Y3Pt2AuIn3 (space group P-62m) was studied in SevenNet-l3i5 (machine-learned potential), where its polycrystalline shear modulus in the Voigt-Reuss-Hill approximation equals 22.53 GPa, its Young's modulus (Voigt–Reuss–Hill average) equals 62.40 GPa, its second-order elastic constant C11 equals 134.3 GPa, its second-order elastic constant C12 equals 90.89 GPa, its second-order elastic constant C13 equals 75.71 GPa and its second-order elastic constant C33 equals 90.48 GPa.
CaLuSeS (space group P4mm) was studied in SevenNet-0 (machine-learned potential), where its polycrystalline shear modulus in the Voigt-Reuss-Hill approximation equals 32.75 GPa, its Young's modulus (Voigt–Reuss–Hill average) equals 84.82 GPa, its second-order elastic constant C11 equals 105.6 GPa, its second-order elastic constant C12 equals 65.07 GPa, its second-order elastic constant C13 equals 33.92 GPa and its second-order elastic constant C33 equals 144.0 GPa.
Cd6S5Se (space group R3m) was studied in PET-OMAD-S (machine-learned potential), where its polycrystalline shear modulus in the Voigt-Reuss-Hill approximation equals 16.18 GPa, its Young's modulus (Voigt–Reuss–Hill average) equals 44.44 GPa, its second-order elastic constant C11 equals 82.38 GPa, its second-order elastic constant C12 equals 50.61 GPa, its second-order elastic constant C13 equals 42.60 GPa and its second-order elastic constant C33 equals 91.68 GPa.
Within PET-OMat-S (machine-learned potential), Pb4Mg2Se5Te (space group P-3m1) (on the lattice of Pb4Cd2Se5Te) is found to have a polycrystalline shear modulus in the Voigt-Reuss-Hill approximation of 21.96 GPa, a Young's modulus (Voigt–Reuss–Hill average) of 56.07 GPa, a second-order elastic constant C11 of 64.97 GPa, a second-order elastic constant C12 of 27.02 GPa, a second-order elastic constant C13 of 30.93 GPa and a second-order elastic constant C33 of 69.29 GPa.
Hf4MgN2Se (space group P-6m2) was studied in SevenNet-0 (machine-learned potential), where its polycrystalline shear modulus in the Voigt-Reuss-Hill approximation equals 43.21 GPa, its Young's modulus (Voigt–Reuss–Hill average) equals 115.4 GPa, its second-order elastic constant C11 equals 189.7 GPa, its second-order elastic constant C12 equals 74.37 GPa, its second-order elastic constant C13 equals 92.47 GPa and its second-order elastic constant C33 equals 155.1 GPa.
Within PET-OMat-S (machine-learned potential), Ta3Zr2CN4 (space group P3m1) is found to have a polycrystalline shear modulus in the Voigt-Reuss-Hill approximation of 154.8 GPa, a Young's modulus (Voigt–Reuss–Hill average) of 388.4 GPa, a second-order elastic constant C11 of 478.3 GPa, a second-order elastic constant C12 of 135.8 GPa, a second-order elastic constant C13 of 134.2 GPa and a second-order elastic constant C33 of 620.6 GPa.
Within DFT-PBEsol, ScMnPd6 (space group P4/mmm) is found to have a polycrystalline shear modulus in the Voigt-Reuss-Hill approximation of 68.31 GPa, a Young's modulus (Voigt–Reuss–Hill average) of 181.2 GPa, a second-order elastic constant C11 of 226.7 GPa, a second-order elastic constant C12 of 146.2 GPa, a second-order elastic constant C13 of 147.0 GPa and a second-order elastic constant C33 of 227.7 GPa.
Within PET-OMat-S (machine-learned potential), Cd5S3Te2 (space group Imm2) is found to have a polycrystalline shear modulus in the Voigt-Reuss-Hill approximation of 16.50 GPa, a Young's modulus (Voigt–Reuss–Hill average) of 43.99 GPa, a Poisson's ratio ν_H in the Hill approximation of 0.333, a polycrystalline longitudinal sound velocity of 3.601 km/s, a v_t (polycrystal) of 1.801 km/s and a Debye temperature (elastic) of 194.0 K.
Ti8Co3Cu (space group C222) was studied in PET-OMat-S (machine-learned potential), where its polycrystalline shear modulus in the Voigt-Reuss-Hill approximation equals 12.57 GPa, its Young's modulus (Voigt–Reuss–Hill average) equals 36.52 GPa, its Poisson's ratio ν_H in the Hill approximation equals 0.453, its polycrystalline longitudinal sound velocity equals 5.012 km/s, its v_t (polycrystal) equals 1.475 km/s and its Debye temperature (elastic) equals 203.3 K.
CoAu2AgIn (space group P3m1) was studied in MACE-MPA-0 (machine-learned potential), where its polycrystalline shear modulus in the Voigt-Reuss-Hill approximation equals 19.45 GPa, its Young's modulus (Voigt–Reuss–Hill average) equals 54.44 GPa, its second-order elastic constant C11 equals 118.2 GPa, its second-order elastic constant C12 equals 93.08 GPa, its second-order elastic constant C13 equals 61.10 GPa and its second-order elastic constant C33 equals 146.5 GPa.
In7GaN5As3 (space group P3m1) was studied in PET-OMat-S+D3(BJ) (machine-learned potential), where its polycrystalline shear modulus in the Voigt-Reuss-Hill approximation equals 23.42 GPa, its Young's modulus (Voigt–Reuss–Hill average) equals 64.36 GPa, its second-order elastic constant C11 equals 123.2 GPa, its second-order elastic constant C12 equals 66.66 GPa, its second-order elastic constant C13 equals 57.26 GPa and its second-order elastic constant C33 equals 159.0 GPa.
Within DFT-PBEsol, Al4PAsSb2 (space group Amm2) (at 1 GPa) is found to have a polycrystalline shear modulus in the Voigt-Reuss-Hill approximation of 34.46 GPa, a Young's modulus (Voigt–Reuss–Hill average) of 88.56 GPa, a Poisson's ratio ν_H in the Hill approximation of 0.285, a polycrystalline longitudinal sound velocity of 5.483 km/s and a v_t (polycrystal) of 3.006 km/s.
Within DFT-r2SCAN, K2TiPoO6 (space group Fm-3m) is found to have a polycrystalline shear modulus in the Voigt-Reuss-Hill approximation of 105.3 GPa, a Young's modulus (Voigt–Reuss–Hill average) of 255.8 GPa, a second-order elastic constant C11 of 313.4 GPa, a second-order elastic constant C12 of 67.70 GPa and a second-order elastic constant C44 of 94.97 GPa.
Cd3PbSe4 (space group Pm-3m) (on the lattice of Cd3PbS4) was studied in PET-MAD-S 1.6 (machine-learned potential), where its polycrystalline shear modulus in the Voigt-Reuss-Hill approximation equals 33.32 GPa, its Young's modulus (Voigt–Reuss–Hill average) equals 89.81 GPa, its second-order elastic constant C11 equals 190.3 GPa, its second-order elastic constant C12 equals 52.40 GPa, its second-order elastic constant C44 equals 19.51 GPa and its Poisson's ratio ν_H in the Hill approximation equals 0.348.
PbIn2O4 (space group Fd-3m) was studied in MACE-MPA-0 (machine-learned potential), where its polycrystalline shear modulus in the Voigt-Reuss-Hill approximation equals 19.84 GPa, its Young's modulus (Voigt–Reuss–Hill average) equals 55.99 GPa, its second-order elastic constant C11 equals 129.3 GPa, its second-order elastic constant C12 equals 92.33 GPa, its second-order elastic constant C44 equals 20.81 GPa and its Poisson's ratio ν_H in the Hill approximation equals 0.411.
Within SevenNet-0 (machine-learned potential), U2PN2 (space group P-3m1) is found to have a polycrystalline shear modulus in the Voigt-Reuss-Hill approximation of 65.99 GPa, a Young's modulus (Voigt–Reuss–Hill average) of 171.5 GPa, a second-order elastic constant C11 of 228.3 GPa, a second-order elastic constant C12 of 101.0 GPa, a second-order elastic constant C13 of 107.2 GPa and a second-order elastic constant C33 of 198.3 GPa.
Mg4SnS2Se3 (space group R-3m) was studied in PET-OMat-S (machine-learned potential), where its polycrystalline shear modulus in the Voigt-Reuss-Hill approximation equals 35.87 GPa, its Young's modulus (Voigt–Reuss–Hill average) equals 90.14 GPa, its second-order elastic constant C11 equals 106.2 GPa, its second-order elastic constant C12 equals 38.52 GPa, its second-order elastic constant C13 equals 39.37 GPa and its second-order elastic constant C33 equals 108.4 GPa.
Within DFT (LDA), CuHgInTe3 (space group Cm) is found to have a polycrystalline shear modulus in the Voigt-Reuss-Hill approximation of 19.19 GPa, a Young's modulus (Voigt–Reuss–Hill average) of 51.22 GPa, a Poisson's ratio ν_H in the Hill approximation of 0.334, a polycrystalline longitudinal sound velocity of 3.350 km/s, a v_t (polycrystal) of 1.671 km/s and a Debye temperature (elastic) of 178.3 K.
Within PET-OMat-S (machine-learned potential), RuCu7 (space group Fm-3m) is found to have a polycrystalline shear modulus in the Voigt-Reuss-Hill approximation of 48.33 GPa, a Young's modulus (Voigt–Reuss–Hill average) of 131.3 GPa, a second-order elastic constant C11 of 184.4 GPa, a second-order elastic constant C12 of 139.6 GPa, a second-order elastic constant C44 of 80.35 GPa and a Poisson's ratio ν_H in the Hill approximation of 0.358.
AuZnAs (space group P63mc) was studied in PET-OMat-S (machine-learned potential), where its polycrystalline shear modulus in the Voigt-Reuss-Hill approximation equals 10.86 GPa, its Young's modulus (Voigt–Reuss–Hill average) equals 30.91 GPa, its second-order elastic constant C11 equals 112.8 GPa, its second-order elastic constant C12 equals 104.7 GPa, its second-order elastic constant C13 equals 40.12 GPa and its second-order elastic constant C33 equals 66.68 GPa.
Within DFT-PBEsol, LaHfSbO6 (space group P312) is found to have a polycrystalline shear modulus in the Voigt-Reuss-Hill approximation of 55.35 GPa, a Young's modulus (Voigt–Reuss–Hill average) of 146.4 GPa, a second-order elastic constant C11 of 256.3 GPa, a second-order elastic constant C12 of 129.5 GPa and a second-order elastic constant C13 of 96.02 GPa.
Cu2AlGaO4 (space group R-3m) was studied in GAM, where its polycrystalline shear modulus in the Voigt-Reuss-Hill approximation equals 62.73 GPa, its Young's modulus (Voigt–Reuss–Hill average) equals 164.3 GPa, its second-order elastic constant C11 equals 237.0 GPa, its second-order elastic constant C12 equals 75.26 GPa and its second-order elastic constant C13 equals 69.36 GPa.
TiMo2S8 (space group P-3m1) was studied in GFN1-xTB (tight binding), where its polycrystalline shear modulus in the Voigt-Reuss-Hill approximation equals 19.65 GPa, its Young's modulus (Voigt–Reuss–Hill average) equals 49.29 GPa, its second-order elastic constant C11 equals 89.83 GPa, its second-order elastic constant C12 equals 48.99 GPa and its second-order elastic constant C13 equals 20.11 GPa.
Within DFT-PBEsol, CdGa2S2Se2 (space group P1) is found to have a polycrystalline shear modulus in the Voigt-Reuss-Hill approximation of 21.35 GPa, a Young's modulus (Voigt–Reuss–Hill average) of 54.07 GPa, a Poisson's ratio ν_H in the Hill approximation of 0.266, a polycrystalline longitudinal sound velocity of 3.763 km/s and a v_t (polycrystal) of 2.123 km/s.
Within PET-OMat-S (machine-learned potential), La2Ni3MnSi4 (space group P-4m2) is found to have a polycrystalline shear modulus in the Voigt-Reuss-Hill approximation of 58.35 GPa, a Young's modulus (Voigt–Reuss–Hill average) of 145.9 GPa, a second-order elastic constant C11 of 171.5 GPa, a second-order elastic constant C12 of 47.98 GPa, a second-order elastic constant C13 of 73.95 GPa and a second-order elastic constant C33 of 143.0 GPa.
La2PdNiSb2 (space group P-6m2) was studied in PET-OMat-S (machine-learned potential), where its polycrystalline shear modulus in the Voigt-Reuss-Hill approximation equals 29.07 GPa, its Young's modulus (Voigt–Reuss–Hill average) equals 77.51 GPa, its second-order elastic constant C11 equals 136.8 GPa, its second-order elastic constant C12 equals 85.39 GPa, its second-order elastic constant C13 equals 54.28 GPa and its second-order elastic constant C33 equals 81.08 GPa.
Within DFT-r2SCAN, LaSiNbO6 (space group P-31c) is found to have a polycrystalline shear modulus in the Voigt-Reuss-Hill approximation of 63.86 GPa, a Young's modulus (Voigt–Reuss–Hill average) of 169.7 GPa, a second-order elastic constant C11 of 313.7 GPa, a second-order elastic constant C12 of 152.2 GPa and a second-order elastic constant C13 of 102.4 GPa.
Within PET-OMat-S (machine-learned potential), Sr2PdI (space group P21/m) is found to have a polycrystalline shear modulus in the Voigt-Reuss-Hill approximation of 12.17 GPa, a Young's modulus (Voigt–Reuss–Hill average) of 31.36 GPa, a Poisson's ratio ν_H in the Hill approximation of 0.288, a polycrystalline longitudinal sound velocity of 2.882 km/s, a v_t (polycrystal) of 1.572 km/s and a Debye temperature (elastic) of 160.5 K.
Within SevenNet-0 (machine-learned potential), La3CuSnS7 (space group P63) is found to have a polycrystalline shear modulus in the Voigt-Reuss-Hill approximation of 20.21 GPa, a Young's modulus (Voigt–Reuss–Hill average) of 53.22 GPa, a second-order elastic constant C11 of 82.29 GPa, a second-order elastic constant C12 of 32.71 GPa, a second-order elastic constant C13 of 39.09 GPa and a second-order elastic constant C33 of 55.06 GPa.
Within rev-vdW-DF2, HfSeHBr (space group R3m) is found to have a polycrystalline shear modulus in the Voigt-Reuss-Hill approximation of 26.23 GPa, a Young's modulus (Voigt–Reuss–Hill average) of 65.33 GPa, a second-order elastic constant C11 of 156.5 GPa, a second-order elastic constant C12 of 40.85 GPa and a second-order elastic constant C13 of 8.77 GPa.
Within PET-MAD-S 1.6 (machine-learned potential), Cu8In3Sn (space group R3m) is found to have a polycrystalline shear modulus in the Voigt-Reuss-Hill approximation of 35.53 GPa, a Young's modulus (Voigt–Reuss–Hill average) of 95.14 GPa, a second-order elastic constant C11 of 150.6 GPa, a second-order elastic constant C12 of 76.32 GPa, a second-order elastic constant C13 of 68.46 GPa and a second-order elastic constant C33 of 158.0 GPa.
Within EAM (force field), NiCo3 (space group P4/nmm) is found to have a polycrystalline shear modulus in the Voigt-Reuss-Hill approximation of 66.98 GPa, a Young's modulus (Voigt–Reuss–Hill average) of 178.6 GPa, a second-order elastic constant C11 of 297.2 GPa, a second-order elastic constant C12 of 83.03 GPa, a second-order elastic constant C13 of 155.2 GPa and a second-order elastic constant C33 of 221.8 GPa.